First-principles data

crystal  space group  system  method  remark  result
tetragonal Sr3TiRuO7  I4mm, No. 107  -  DFT-PBEsol  -  density of states within about 0.4 eV of the Fermi level 0.283 states/eV per atom; largest spin moment on one atom 0.000 μB
tetragonal Y4Rh3Pd  P4/mmm, No. 123  neutral palladium antisite on the rhodium site (PdRh) (site 2 of 3), 32-atom cell  DFT-PBEsol  -  density of states within about 0.4 eV of the Fermi level 0.527 states/eV per atom
monoclinic Co5Ga3Sn2  P21/m, No. 11  neutral cobalt antisite on the tin site (CoSn) (11-fold site), 40-atom cell  DFT-r2SCAN  doubtful: the cells may be in different spin or electronic states, so their differences needn't come from the stated change  density of states within about 0.4 eV of the Fermi level 0.705 states/eV per atom; net spin moment of the cell 22.77 μB
alpha-Pt2Si  -  hafnium substituting for platinum (HfPt), 1 in 16  DFT-PBEsol  -  density of states within about 0.4 eV of the Fermi level 0.389 states/eV per atom
tetragonal In3SbSe2  I4/mmm, No. 139  neutral indium antisite on the antimony site (InSb), 30-atom cell  AM05  -  density of states within about 0.4 eV of the Fermi level 0.328 states/eV per atom
triclinic Hf3Zr2C3N2  P1, No. 1  neutral hafnium vacancy (VHf) (site 3 of 3), 30-atom cell  r2SCAN+SOC  -  density of states within about 0.4 eV of the Fermi level 0.151 states/eV per atom
cubic Ni3In7  Im-3m, No. 229  neutral indium vacancy (VIn) (4-fold site), 40-atom cell  DFT-r2SCAN  -  density of states within about 0.4 eV of the Fermi level 0.360 states/eV per atom
monoclinic Nb6C5  -  lead substituting for niobium (PbNb) (site 2 of 2), 1 in 18  DFT-r2SCAN  -  density of states within about 0.4 eV of the Fermi level 0.347 states/eV per atom